DFT results

r2SCAN+rVV10 on rescaled r2SCAN geometries run on TiSi2 (titanium disilicide) (space group Cmcm, orthorhombic), He bound to the Si vacancy, lowest of the inequivalent Si sites, He coordinated by 6 Ti and 6 Si, vacancy formation included, He from He gas, removed Si referenced to the pure element (remark: not checked against measurements) finished: solution energy E_sol excluding zero-point energy = 2.50 eV, dissolution energy with r2SCAN zero-point correction = 2.58 eV
RPBE on r2SCAN geometries run on OsAl (space group Pm-3m, cubic), substitutional Hf on the Al site (Hf(Al)), rich limits from the elemental reference phases or the onset of spontaneous vacancy formation, neglecting secondary compound phases (remark: not checked against measurements) finished: Hf impurity formation energy in the Os-rich limit, referenced to bulk Hf = -1.10 eV, Hf impurity formation energy in the Al-rich limit, referenced to bulk Hf = -0.37 eV
r2SCAN+rVV10 on r2SCAN geometries run on an extra Ir atom in amorphous MgSiO3, charge +1, Fermi level at mid-gap, mean over cells' lowest sites (remark: not checked against measurements; a learned potential made the glass; the glass settled further in some cells) finished: heat of solution relative to bulk Ir = 4.12 eV, incorporation energy relative to an isolated Ir atom = -3.45 eV
r2SCAN+rVV10 run on amorphous CaMgSi2O6 network, one Ar atom, deepest energy well in a single cell, centered 2.65 Å from the closest atom of the undisturbed matrix, with a closest contact of 2.78 Å between Ar and Ca (remark: not checked against measurements; a learned potential made the glass) finished: insertion energy (from the gas phase, negative when bound) = 0.65 eV, zero-point correction to the dissolution energy = 0.03 eV
RPBE on r2SCAN geometries run on HfB2 (hafnium diboride) (space group P6/mmm, hexagonal), Nb interstitial (Nb(i)) (remark: not checked against measurements; may not be converged with the cell's size; it pushes an atom of B off its site) finished: heat of solution of Nb from bulk niobium = 13.71 eV
RPBE on rescaled r2SCAN geometries run on Mo2C (dimolybdenum carbide) (space group Pbcn, orthorhombic), B bound to the Mo vacancy, B coordinated by 1 C and 4 Mo, vacancy formation energy included, B referenced to α-rhombohedral boron and removed Mo to elemental Mo (remark: not checked against measurements) finished: solution energy E_sol excluding zero-point energy = 2.32 eV
RPBE on r2SCAN geometries run on ZrSi2 (zirconium disilicide) (space group Cmcm, orthorhombic), substitutional Ir on the Si site (Ir(Si)), most favorable crystallographically distinct site, rich conditions limited only by the pure elements or spontaneous vacancies, no other intermetallics or compounds included (remark: not checked against measurements) finished: Ir impurity formation energy in the Zr-rich limit, referenced to bulk Ir = -1.05 eV, Ir impurity formation energy in the Si-rich limit, referenced to bulk Ir = -0.22 eV
DFT (r2SCAN) run on ZrB2 (zirconium diboride) (space group P6/mmm, hexagonal), substitutional Be on the Zr site (Be(Zr)) (remark: not checked against measurements; may not be converged with the cell's size) finished: solution energy of Be relative to bulk Be and bulk Zr = 4.50 eV
PBEsol on r2SCAN geometries run on HfC (hafnium carbide) (space group Fm-3m, cubic), substitutional Os on the C site (Os(C)) (remark: not checked against measurements) finished: heat of solution of osmium (references: bulk Os, diamond-phase carbon) = 7.97 eV
PBEsol on r2SCAN geometries run on an extra Co atom in amorphous SiOₓ with x = 1.5, charge 0, mean over cells' lowest sites (remark: not checked against measurements; the glass is a bond-switching model) finished: heat of solution relative to bulk Co = 2.08 eV, incorporation energy relative to an isolated Co atom = -3.74 eV
DFT (r2SCAN) run on Rh_i in amorphous Ga2O3, q = +2, midgap Fermi level, mean over the most stable site in each supercell (remark: not checked against measurements; a learned potential made the glass) finished: heat of solution relative to bulk Rh = 0.44 eV, incorporation energy relative to an isolated Rh atom = -4.97 eV
DFT (r2SCAN) run on WN (space group Pm-3m), Ir on N's site, rich limits set by the pure elements or spontaneous vacancies, ignoring other compounds (remark: not checked against measurements) finished: Ir impurity formation energy in the W-rich limit, referenced to bulk Ir = 3.32 eV, Ir impurity formation energy in the N-rich limit, referenced to bulk Ir = 4.27 eV
RPBE on r2SCAN geometries run on Si_i in amorphous Ni50Zr50, relaxed from the largest voids, site-averaged (remark: not checked against measurements; a learned potential made the glass) finished: heat of solution relative to bulk Si = -1.19 eV, E_sol at the saddle point of the easiest hop, referenced to bulk Si = -0.46 eV
DFT (r2SCAN) run on TaN (tantalum nitride) (space group P-6m2, hexagonal), S bound to the N vacancy, S with 6 Ta and 8 N neighbors, including N vacancy formation, chemical potentials from gaseous S2 for S and the pure element for N (remark: not checked against measurements) finished: solution energy E_sol excluding zero-point energy = 2.32 eV, zero-point-corrected energy of solution ΔE_sol = 2.39 eV
RPBE on r2SCAN geometries run on TaSi2 (tantalum disilicide) (space group P6222, hexagonal), substitutional Ir on the Si site (Ir(Si)) (remark: not checked against measurements) finished: solution energy of Ir relative to bulk Ir and bulk Si = 0.77 eV
RPBE on r2SCAN geometries run on ScAl (space group Pm-3m, cubic), substitutional Au on the Sc site (Au(Sc)) (remark: not checked against measurements) finished: solution energy of Au relative to bulk Au and bulk Sc = 0.24 eV